* Ga dangling bond (backed by three As) with Si in place of the Ga near the interface of Al2O3 on In0.5Ga0.5As(110), 1.1 Å into In₀.₅Ga₀.₅As from interface 1 (top (110) face of In₀.₅Ga₀.₅As, in contact with Al₂O₃): TASK (remark: one site in one model; shallow levels aren't counted) stable charge state q at EF = EV (In₀.₅Ga₀.₅As) 1 e, stable defect charge state at EF = EC of In₀.₅Ga₀.₅As 0.00 e